DFT results

When a polar o-phase (Pca21) HfO2 (001) film with 6 layers of metal ions and vacuum on both sides (polar axis ∥ c, 2 × (F⁻ added at the P+ face, O → F at the P− face)/26 Å², faces defined by as-cut P) is calculated with r²SCAN on r²SCAN+rVV10 geometries (remark: not checked against measurements), the bulk energy difference ΔE, parent phase minus monoclinic (P21/c) phase is 61.7 meV per cation. We ran r²SCAN on r²SCAN+rVV10 geometries on a polar o-phase (Pca21) ZrO2 (100) film with 5 layers of metal ions and vacuum on both sides (bare slab, polar direction along c) (remark: not checked against measurements) and found that its bulk energy difference ΔE, parent phase minus monoclinic (P21/c) phase is 50.0 meV per cation. We ran r²SCAN on r²SCAN+rVV10 geometries on a polar o-phase (Pca21) Hf0.5Zr0.5O2 (001) film with 6 layers of metal ions and vacuum on both sides (polar axis c, Hf and Zr in alternate planes, with 2 × (O added as a peroxide) on each face per 26 Å² cell, faces named by its polarization as cut) (remark: not checked against measurements) and found that its bulk energy difference ΔE, parent phase minus monoclinic (P21/c) phase is 55.3 meV per cation.